First-principles data

BaCd<sub>2</sub>P<sub>2</sub> [P-3m1] (temperature: 300) was studied in Boltzmann equation in PET-MAD, on a structure that the potential relaxed and DFT didn't, where its MLIP-BTE fraction of phonon thermal conductivity arising from intermode tunneling at room temperature equals 1 %, its relative contribution of four-phonon processes to the scattering of heat-carrying modes at room temperature, from the Boltzmann transport equation with a machine-learned potential equals 22 % and its phonon mean free path at which the normalized cumulative κ<sub>L</sub> reaches 0.5 (BTE with an MLFF, T = 300 K) equals 40.5 nm.

Within Boltzmann equation in PET-MAD, on a structure that the potential relaxed and DFT didn't, Au2ScInS4 [C2/m] (temperature: 300) is found to have a MLIP-BTE fraction of phonon thermal conductivity arising from intermode tunneling at room temperature of 3 %, a relative contribution of four-phonon processes to the scattering of heat-carrying modes at room temperature, from the Boltzmann transport equation with a machine-learned potential of 11 % and a phonon mean free path at which the normalized cumulative κ<sub>L</sub> reaches 0.5 (BTE with an MLFF, T = 300 K) of 54.0 nm.

PbWO4 [I41/a] (temperature: 300) was studied in Boltzmann equation in PET-MAD, on a structure that the potential relaxed and DFT didn't, where its MLIP-BTE fraction of phonon thermal conductivity arising from intermode tunneling at room temperature equals 25 %, its relative contribution of four-phonon processes to the scattering of heat-carrying modes at room temperature, from the Boltzmann transport equation with a machine-learned potential equals 17 % and its phonon mean free path at which the normalized cumulative κ<sub>L</sub> reaches 0.5 (BTE with an MLFF, T = 300 K) equals 3.5 nm.

Within Boltzmann equation in PET-MAD, on a structure that the potential relaxed and DFT didn't, SrHgO2 [R-3m] (temperature: 300) is found to have a MLIP-BTE fraction of phonon thermal conductivity arising from intermode tunneling at room temperature of 1 %, a relative contribution of four-phonon processes to the scattering of heat-carrying modes at room temperature, from the Boltzmann transport equation with a machine-learned potential of 7 % and a phonon mean free path at which the normalized cumulative κ<sub>L</sub> reaches 0.5 (BTE with an MLFF, T = 300 K) of 80.9 nm.

Within Boltzmann equation in PET-MAD, on a structure that the potential relaxed and DFT didn't, O<sub>6</sub>Sn<sub>2</sub>Th [P-31m] (temperature: 300) is found to have a MLIP-BTE fraction of phonon thermal conductivity arising from intermode tunneling at room temperature of 3 %, a relative contribution of four-phonon processes to the scattering of heat-carrying modes at room temperature, from the Boltzmann transport equation with a machine-learned potential of 4 % and a phonon mean free path at which the normalized cumulative κ<sub>L</sub> reaches 0.5 (BTE with an MLFF, T = 300 K) of 32.4 nm.

AuBS<sub>2</sub> [P4<sub>2</sub>/m] (temperature: 300) was studied in Boltzmann equation in PET-MAD, on a structure that the potential relaxed and DFT didn't, where its MLIP-BTE fraction of phonon thermal conductivity arising from intermode tunneling at room temperature equals 1 %, its relative contribution of four-phonon processes to the scattering of heat-carrying modes at room temperature, from the Boltzmann transport equation with a machine-learned potential equals 9 % and its phonon mean free path at which the normalized cumulative κ<sub>L</sub> reaches 0.5 (BTE with an MLFF, T = 300 K) equals 45.2 nm.

O<sub>5</sub>Pb<sub>2</sub>Te [C2/c] (temperature: 300) was studied in Boltzmann equation in PET-MAD, on a structure that the potential relaxed and DFT didn't, where its MLIP-BTE fraction of phonon thermal conductivity arising from intermode tunneling at room temperature equals 30 %, its relative contribution of four-phonon processes to the scattering of heat-carrying modes at room temperature, from the Boltzmann transport equation with a machine-learned potential equals 14 % and its phonon mean free path at which the normalized cumulative κ<sub>L</sub> reaches 0.5 (BTE with an MLFF, T = 300 K) equals 2.1 nm.

Within Boltzmann equation in PET-MAD, on a structure that the potential relaxed and DFT didn't, HfHgNa<sub>2</sub>O<sub>4</sub> [P2/c] (temperature: 300) is found to have a MLIP-BTE fraction of phonon thermal conductivity arising from intermode tunneling at room temperature of 28 %, a relative contribution of four-phonon processes to the scattering of heat-carrying modes at room temperature, from the Boltzmann transport equation with a machine-learned potential of 13 % and a phonon mean free path at which the normalized cumulative κ<sub>L</sub> reaches 0.5 (BTE with an MLFF, T = 300 K) of 6.0 nm.

AlP<sub>2</sub>RbZn [P3m1] (temperature: 300) was studied in Boltzmann equation in PET-MAD, on a structure that the potential relaxed and DFT didn't, where its MLIP-BTE fraction of phonon thermal conductivity arising from intermode tunneling at room temperature equals 1 %, its relative contribution of four-phonon processes to the scattering of heat-carrying modes at room temperature, from the Boltzmann transport equation with a machine-learned potential equals 10 % and its phonon mean free path at which the normalized cumulative κ<sub>L</sub> reaches 0.5 (BTE with an MLFF, T = 300 K) equals 20.5 nm.

Within Boltzmann equation in PET-MAD, on a structure that the potential relaxed and DFT didn't, Ca<sub>7</sub>Cl<sub>12</sub>S [R-3] (temperature: 300) is found to have a MLIP-BTE fraction of phonon thermal conductivity arising from intermode tunneling at room temperature of 19 %, a relative contribution of four-phonon processes to the scattering of heat-carrying modes at room temperature, from the Boltzmann transport equation with a machine-learned potential of 15 % and a phonon mean free path at which the normalized cumulative κ<sub>L</sub> reaches 0.5 (BTE with an MLFF, T = 300 K) of 23.2 nm.

Within Boltzmann equation in PET-MAD, on a structure that the potential relaxed and DFT didn't, As<sub>2</sub>Ga<sub>2</sub>Si [Cm] (temperature: 300, grain: 50) is found to have a MLIP-BTE fraction of phonon thermal conductivity arising from intermode tunneling at room temperature of 0.0 %, a relative contribution of four-phonon processes to the scattering of heat-carrying modes at room temperature, from the Boltzmann transport equation with a machine-learned potential of 8 %, a phonon mean free path at which the normalized cumulative κ<sub>L</sub> reaches 0.5 (BTE with an MLFF, T = 300 K) of 247.5 nm and a mean phonon thermal conductivity κ<sub>ph</sub> at room temperature and 50 nm grain size from the Boltzmann transport equation with a machine-learned interatomic potential of 6.64 W/m·K.

Within Boltzmann equation in PET-MAD, on a structure that the potential relaxed and DFT didn't, lead magnesium tungstate (Pb<sub>2</sub>MgWO<sub>6</sub>) [Pmn2<sub>1</sub>] (temperature: 300) is found to have a MLIP-BTE fraction of phonon thermal conductivity arising from intermode tunneling at room temperature of 36 %, a relative contribution of four-phonon processes to the scattering of heat-carrying modes at room temperature, from the Boltzmann transport equation with a machine-learned potential of 12 % and a phonon mean free path at which the normalized cumulative κ<sub>L</sub> reaches 0.5 (BTE with an MLFF, T = 300 K) of 3.2 nm.

Within Boltzmann equation in PET-MAD, on a structure that the potential relaxed and DFT didn't, Cd2Pt3O8 [R-3m] (temperature: 300) is found to have a MLIP-BTE fraction of phonon thermal conductivity arising from intermode tunneling at room temperature of 2 %, a relative contribution of four-phonon processes to the scattering of heat-carrying modes at room temperature, from the Boltzmann transport equation with a machine-learned potential of 6 % and a phonon mean free path at which the normalized cumulative κ<sub>L</sub> reaches 0.5 (BTE with an MLFF, T = 300 K) of 69.1 nm.

sodium iodate (NaIO<sub>3</sub>) [Pnma] (temperature: 300) was studied in Boltzmann equation in PET-MAD, on a structure that the potential relaxed and DFT didn't, where its MLIP-BTE fraction of phonon thermal conductivity arising from intermode tunneling at room temperature equals 16 %, its relative contribution of four-phonon processes to the scattering of heat-carrying modes at room temperature, from the Boltzmann transport equation with a machine-learned potential equals 10 % and its phonon mean free path at which the normalized cumulative κ<sub>L</sub> reaches 0.5 (BTE with an MLFF, T = 300 K) equals 7.2 nm.

Within Boltzmann equation in PET-MAD, on a structure that the potential relaxed and DFT didn't, As<sub>2</sub>B<sub>2</sub>Se<sub>2</sub>Th [Cccm] (temperature: 300, grain: 50) is found to have a MLIP-BTE fraction of phonon thermal conductivity arising from intermode tunneling at room temperature of 2 %, a relative contribution of four-phonon processes to the scattering of heat-carrying modes at room temperature, from the Boltzmann transport equation with a machine-learned potential of 3 %, a phonon mean free path at which the normalized cumulative κ<sub>L</sub> reaches 0.5 (BTE with an MLFF, T = 300 K) of 49.8 nm and a mean phonon thermal conductivity κ<sub>ph</sub> at room temperature and 50 nm grain size from the Boltzmann transport equation with a machine-learned interatomic potential of 2.31 W/m·K.

Within Boltzmann equation in PET-MAD, on a structure that the potential relaxed and DFT didn't, BaI<sub>3</sub>K [Pnma] (temperature: 300) is found to have a MLIP-BTE fraction of phonon thermal conductivity arising from intermode tunneling at room temperature of 27 %, a relative contribution of four-phonon processes to the scattering of heat-carrying modes at room temperature, from the Boltzmann transport equation with a machine-learned potential of 11 % and a phonon mean free path at which the normalized cumulative κ<sub>L</sub> reaches 0.5 (BTE with an MLFF, T = 300 K) of 9.8 nm.